Computed values

CoCu2Al3 (space group P4/mmm, tetragonal), neutral Cu-site vacancy (V_Cu), 24 atoms/cell | DFT-PBEsol | average DOS within approximately ±0.4 eV of the Fermi level: 0.333 states/eV per atom | spin polarisation near the Fermi level: -1.14 % | total magnetization of the cell: 1.955 μB | largest atomic spin magnetic moment: 0.568 μB
ScSbSeTe2 (space group R3m, rhombohedral), Cl replacing Te (Cl_Te) (next to 3 Sc), doped with 7.14% chlorine | DFT (LDA) | average DOS within approximately ±0.4 eV of the Fermi level: 0.184 states/eV per atom
Ti4CN3 (space group Cmmm, orthorhombic), neutral N-site vacancy (V_N) (site 1 of 2), 32 atoms/cell | DFT-PBEsol | average DOS within approximately ±0.4 eV of the Fermi level: 0.351 states/eV per atom
YLuB4C4 (space group P4/m, tetragonal), neutral C interstitial (C_i), 40 atoms/cell | r²SCAN+rVV10 | average DOS within approximately ±0.4 eV of the Fermi level: 0.147 states/eV per atom